Simulation summary

Calculations on W on Si's site in 4H-SiC (P63mc) (4H polytype, quasi-cubic (k) Si site, charge +1, 1 unpaired electron) with PBEsol (remark: its small supercell probably lowers the symmetry; rough, as its electronic state depends on the k-points; the force constants are rough; sensitive to a small gap between the defect's levels) yield an on-site spring constant k_min of tungsten in the most compliant direction of 18.2 eV/Å², an intermediate principal on-site spring constant k_mid of tungsten of 31.1 eV/Å² and an on-site force constant of W along the stiffest direction of 39.0 eV/Å².